Computed values

compound & symmetry & system & theory & remark & result \\
\hline
amorphous HfO2 with 6.7 OH per nm² & - & N atom (bonded to C and N, and to Hf of the surface) of intact adsorbed 1,2,4-triazole, coverage 0.84 per nm² & r²SCAN ΔSCF on r²SCAN+rVV10 geometries & not checked against measurements; one small patch, and a learned potential made the glass & core-level N 1s binding-energy shift (relative to N bonded to C and N in gaseous triazole) -0.64 eV; initial-state part of the N 1s shift (relative to N bonded to C and N in gaseous triazole) 0.89 eV; final-state (screening) part of the N 1s shift (relative to N bonded to C and N in gaseous triazole) -1.53 eV \\
pseudomorphic Al0.25Ga0.75N on GaN(0001) & - & N atom (bonded to 4 Ga at 1.94 to 1.96 Å; 5.0 Å from the defect's centre; 1.0 Å into the GaN from the interface at the N face (000-1) of GaN) at interstitial H (charge -1; 0.3 Å into the Al0.25Ga0.75N from the interface at the N face (000-1) of GaN) in a stack & HSE06 ΔSCF & atoms' shifts narrowly missed their lab check; one small model of the interface; the alloy is an ordered stand-in & N 1s binding energy shift referenced to the average in the interior of defect-free GaN -0.34 eV \\
bare a-InGaZnO4 & - & N atom (bonded to 2 C and Hf, and to In of the surface) of intact adsorbed Hf(NMe2)4, coverage = 0.86/nm2 & r²SCAN ΔSCF on r²SCAN+rVV10 geometries & not checked against measurements; one small patch, and a learned potential made the glass; partly dissociated, with a bond stretched by over 18% & N 1s BE shift from N attached to 2 C and one Hf in TDMAHf vapor 0.93 eV; ΔBE_initial(N 1s) relative to N bound to 2 C and Hf in gas-phase TDMAHf 2.11 eV; screening component of ΔE_B(N 1s) vs. N bound to 2 C and Hf in TDMAH vapor -1.18 eV \\
Si4O5N2-on-silicon system with (001) substrate orientation & - & N atom (bonded to 3 Si at 1.70 to 1.71 Å; 3.7 Å into the amorphous Si4O5N2 from the interface) in a stack & HSE06 ΔSCF & atoms' shifts narrowly missed their lab check; one small model of the interface & ΔE_B(N 1s) referenced to the average line position inside the a-Si4O5N2 layer 0.03 eV \\
Ru(0001), with a quarter layer of O in hcp hollows (2×2) & - & N atom (in N2; bonded to N) of reacted N2O (split into N2 (on Ru) and O (on Ru)), coverage 0.99 per nm² & RPBE ΔSCF on r²SCAN+rVV10 geometries & not checked against measurements; other products may be lower & ΔE_B(N 1s) vs. N bonded to N in N2O(g), Φ of the adsorbate-free surface added -4.53 eV \\
wurtzite AlN & P63mc & interstitial N, charge -1, atom: N with 1 N at 1.51 Å and 4 Al at 1.75 to 2.03 Å, part of the defect & r²SCAN ΔSCF & such values missed their lab check & ΔE_B(N 1s) relative to the perfect crystal -0.48 eV; initial-state N 1s binding-energy shift with respect to the pristine crystal -0.58 eV; ΔE_B(N 1s) due to final-state effects (vs. the pristine host) 0.10 eV \\
α-cristobalite SiO2(101) with 4.9 single silanols per nm² & - & N atom (in C8H23HfN4; bonded to H, N and Hf; accepting an H bond from O) of the adsorbed product of the step O-Hf(NEtMe)3* + Me2NNH2 → O-Hf(NEtMe)2(NHNMe2)* + HNEtMe (earlier: Hf(NEtMe)4 binds at O-H and loses NEtMe as HNEtMe), coverage 0.61 per nm² & r²SCAN ΔSCF on r²SCAN+rVV10 geometries & not checked against measurements; the product may have lower forms & core-level N 1s binding-energy shift (relative to N bonded to 2 H and N in gaseous Me2NNH2) -1.84 eV; initial-state part of the N 1s shift (relative to N bonded to 2 H and N in gaseous Me2NNH2) 0.04 eV; final-state (screening) part of the N 1s shift (relative to N bonded to 2 H and N in gaseous Me2NNH2) -1.88 eV \\
GaN & - & Sb atom occupying a Ga lattice site, charge +2, atom: N with 1 Sb at 1.99 Å and 3 Ga at 2.01 to 2.02 Å, 2.0 Å from the defect & r²SCAN ΔSCF & such values missed their lab check & ΔE_B(N 1s) relative to the perfect crystal 1.63 eV; initial-state N 1s binding-energy shift with respect to the pristine crystal 1.77 eV; ΔE_B(N 1s) due to final-state effects (vs. the pristine host) -0.14 eV \\